r2SCAN+rVV10 predicts that one CH4 molecule in amorphous Si36O75H6 cell representing SiO2 with one OH per six silicon atoms (saddle point at a single cell's diffusion bottleneck, in an Si12O12 ring, centered 2.35 Å from the closest atom of the guest-free glass, closest contact d(H–O) = 2.11 Å) (remark: the glass is a bond-switching model) has a highest harmonic normal-mode frequency of the gas species with the glass network fixed of 3330 cm^-1, a 2nd highest harmonic eigenfrequency of the guest with the glass immobilised of 3190 cm^-1, a 3rd highest guest harmonic frequency in the frozen-host approximation of 3160 cm^-1, an ω_harm of the guest (4th highest mode, fixed host) of 3060 cm^-1, an ω_harm of the guest (5th highest mode, fixed host) of 1560 cm^-1 and an ω_harm of the guest (6th highest mode, fixed host) of 1560 cm^-1.
PBE0-D3(BJ)//ωB97X-D3(BJ) predicts that the gas-phase dissociation SiMe(NCO) → Si(NCO) + CH3 (remark: not checked against measurements) has a BDE at 0 K of 3.02 eV.
rev-vdW-DF2//r2SCAN+rVV10 gives SiHCl3/α-cristobalite SiO2(101) with 4.9 Si–CH3 nm⁻² (associative (non-dissociative) adsorption at 0.61 nm⁻²) (remark: not checked against measurements) a ΔE_ads (negative means binding) of -0.30 eV.
RPBE ΔSCF on r2SCAN+rVV10 geometries gives a C atom (bonded to H and 2 C, and to W of the surface; C-C 1.44 to 1.46 Å, C-surface W 2.51 Å) of intact adsorbed pyridine on bare W(110) surface (adsorbed at a surface density of 0.88 × 10¹⁴ per cm²) (remark: its lab check passed, but had no case like this) a C 1s binding energy (referenced to the Fermi level, calibrated to one measured line) of 284.55 eV.